Computed values

hexagonal CaO (space group P63/mmc, no. 194) by DFT-r2SCAN -> formation energy -3.12 eV per atom [expt.: CaO (Fm-3m): formation enthalpy = -635.09 kJ/mol, or -3.2911 eV/atom]
rhombohedral Ag3InF6 (space group R-3c, no. 167) by DFT-r2SCAN -> formation energy -1.80 eV per atom
cubic TiCoIrGa (space group F-43m, no. 216) by DFT-r2SCAN -> formation energy -0.72 eV per atom
monoclinic GaCr5Se8 (space group C2/m, no. 12) by DFT-r2SCAN -> formation energy -0.74 eV per atom
tetragonal Ca2Pd3AgSn4 (space group P-4m2, no. 115) by DFT-r2SCAN -> formation energy -0.59 eV per atom
monoclinic Ba8Pt3Au2 (space group C2/m, no. 12) by DFT-r2SCAN -> formation energy -0.71 eV per atom
rhombohedral Yb2Zn17 (space group R-3m, no. 166) by DFT-r2SCAN -> formation energy -0.24 eV per atom
tetragonal Pd7GeP2 (space group I4/mmm, no. 139) by DFT-r2SCAN -> formation energy -0.45 eV per atom
cubic Fr2ScInF6 (space group Fm-3m, no. 225) by DFT-r2SCAN -> formation energy -3.27 eV per atom
orthorhombic Ca2InAlO5 (space group Cmc21, no. 36) by DFT-r2SCAN -> formation energy -2.84 eV per atom
cubic Ca2ZnIn (space group Fm-3m, no. 225) by DFT-r2SCAN -> formation energy -0.41 eV per atom
FeV2O6 (space group P21/c) by r²SCAN+U -> formation energy -2.18 eV per atom [expt.: FeV2O6 (phase not stated): formation enthalpy = -1899 kJ/mol (298 K)]